DFT results

| Formula | Space group | Functional | Result |
|---|---|---|---|
| SnCr4Se8 | F-43m, no. 216 | r2SCAN meta-GGA | E_f -0.73 eV per atom |
| Hf3MgN4 | I4/mmm, no. 139 | r2SCAN meta-GGA | rms Fermi velocity 9.04 10⁵ m/s; plasma frequency ω_p along a 6.74 eV; plasma frequency for light polarized along b 6.74 eV; Drude plasma frequency for E ∥ c 4.54 eV |